| Compound | Case | Method | Remark | Result |
|---|---|---|---|---|
| MoF6 on H/Mo(110) at an H precoverage of 5.3 atoms/nm² | cell cross-section 1.12 nm^2 | rev-vdW-DF2 | - | net Bader charge on the adsorbate -1.34 e; work function change on adsorption 0.84 eV; highest harmonic wavenumber of the adsorbate 677 cm-1 |
| EtOH adsorbed on β-Si3N4(0001) with 6.0 F and 6.0 NH per nm² | molecularly adsorbed at 0.67 per nm² | r²SCAN+rVV10 | - | net Bader charge on the adsorbate 0.03 e; vacuum level shift on adsorption -0.39 eV |
| SiH2(NHtBu)2 adsorbed on bare Co(0001) | molecularly adsorbed at 0.68 per nm² | r²SCAN+rVV10 | at best metastable, as a reacted form is lower in r2SCAN+rVV10 | net Bader charge on the adsorbate -0.04 e; work function change on adsorption -1.16 eV; magnitude of the adsorbate's Hirshfeld spin moment 0.10 μB |
| ZrCp(NMe2)3 adsorbed on bare rutile TiO2(110) | molecularly adsorbed at 0.87 per nm² | r²SCAN+rVV10 | at best metastable, as a reacted form is lower in r2SCAN+rVV10 | net Bader charge on the adsorbate 0.25 e; vacuum level shift on adsorption -1.78 eV |